Calculated properties

one Ca atom incorporated in the a-SiC:H network with 42% H, charge +2, Fermi level at mid-gap, mean over cells' lowest sites by r2SCAN+rVV10 on r2SCAN geometries (remark: not checked against measurements; the glass is a bond-switching model) → E_sol (ref. bulk Ca) 0.82 eV, solution energy relative to a free Ca atom -1.42 eV